Simulation summary

[PBE+U] Ca₃MnNiO₆ (space group R3̄c): lattice constant a = 9.197 Å, c-axis length = 10.65 Å [measured: a = 9.096, c = 10.567 Å (K4CdCl6 type)]